DFT results

Crystal	System	Theory	C···C distance at the TS (bond formation) [Å]	Lower bound on the imaginary frequency of the transition state [cm⁻¹]
otherwise hydrogen-terminated diamond (110)	reaction C2H2(g) → C2H2* (addition to dangling bonds; one C atom bonds to the bare site) at a bare C atom, with H bonded to a neighboring C, cell area 1.07 nm²	r2SCAN+rVV10	2.21	373